First-principles data

## H at the Σ3 (111)[1-10] symmetric tilt grain boundary (coherent twin) in fcc Rh, interstitial, 5.33 solute atoms per nm²
DFT (r2SCAN) results
remark: the solute's site lies off the boundary plane
shortest H-Rh contact: 1.94 angstrom
H solute Bader net charge: -0.11 e
extra boundary-normal displacement of the grains compared with the clean boundary (positive = expansion): 0.08 angstrom